Formula & Symmetry & Case & Theory & ΔE$_f$ [eV] \\
\hline
Y2Hf3N6 & C2/m & neutral N vacancy, N-rich & r2SCAN & 3.0 \\
KBTeO$_5$ & Pna2$_1$, orthorhombic & neutral vacancy on the oxygen sublattice (V$_{\mathrm{O}}$), O-rich & r2SCAN & 1.9 \\
AlPtNb & Cmcm, orthorhombic & neutral vacancy on the platinum sublattice (V$_{\mathrm{Pt}}$), Pt-rich & r2SCAN & 3.5 \\
cubic double perovskite NbYBa$_2$O$_6$ & - & neutral vacancy on the oxygen sublattice (V$_{\mathrm{O}}$), O-rich & r2SCAN & 6.8 \\